Simulation summary

[r2SCAN meta-GGA] Al₈W₃ in C2/m, monoclinic: volume = 15 Å3/atom
[r2SCAN meta-GGA] In₅CoSc in P4/mmm, tetragonal, Fe_Co center, on 1 of 4 sublattice sites (remark: doubtful): electronic DOS in a window of about ±0.4 eV centered on the Fermi energy = 0.424 states/eV per atom, spin polarisation of the electronic states near the Fermi level = -2.42 %, total spin moment per cell = 1.216 μB, highest spin moment of any atom = 2.396 μB
[HSE06 hybrid DFT] HfTiV2O8 in Cmmm, (010) surface, 9.9 Å film: highest spin moment of any atom = 0.907 μB
[GGA-PBEsol] WV₆Ge in Pm3̄, cubic, Zr_W center, on 1 of 4 sublattice sites: substitution energy E_sub = 1.2 eV